Computed values

GAM run on Hf3Zr3GeSi2 (#189) finished: density of electronic states g(E) within roughly 0.2 eV on either side of the Fermi level = 0.437 states/eV per atom
vdW-DF3-opt1 run on La6InGe2 (P-62m), on the lattice of La6InSn2 finished: density of electronic states g(E) within roughly 0.2 eV on either side of the Fermi level = 1.328 states/eV per atom
PBEsol run on Sn2AuCuLa (#119) finished: density of electronic states g(E) within roughly 0.2 eV on either side of the Fermi level = 0.294 states/eV per atom
r²SCAN+rVV10 run on IrPtGeSi (#6), +1.5% biaxial strain in the (010) plane, other dimensions held finished: density of electronic states g(E) within roughly 0.2 eV on either side of the Fermi level = 0.153 states/eV per atom